Calculations on Rb<sub>2</sub>Sc<sub>2</sub>F<sub>4</sub>Br<sub>3</sub>Cl (space group I4mm) with BEEF-vdW yield an energy of mixing from RbScF2Cl2 and RbScF2Br2 in the P4/mmm structure of 1.838 meV/atom.